When Al<sub>5</sub>Fe<sub>6</sub>V in #12 is calculated with r²SCAN, the vanadium 3d occupation number per atom is 3.9, the occupied V 3d band center relative to the Fermi level is -2.23 eV, the iron 3d occupation number per atom is 7.0, the occupied Fe 3d band center relative to the Fermi level is -2.24 eV, the aluminum 3p occupation number per atom is 2.4 and the occupied Al 3p band center relative to the Fermi level is -3.96 eV.